DFT results

compound; case; functional; remark; ΔE, separated reactants → adsorbed products [eV]
amorphous SiO2 surface bearing 4.1 OH groups per nm²; "reaction [C8H17O3P]H* + Hf(NMe2)4 → [C8H17O3P]Hf(NMe2)3* + HNMe2 (Hf(NMe2)4 = tetrakis(dimethylamido)hafnium) at a full inhibitor layer of octylphosphonic acid (bound by OctPO3H2 + OH* → PC8H18O3* + H2O; 4.1 per nm²), 1.45 nm² supercell"; optB88-vdW//r2SCAN+rVV10; "not checked against measurements; a product has no bond to the surface, and might desorb; one patch of a glass that a learned potential made; the slab has a lower form"; 0.72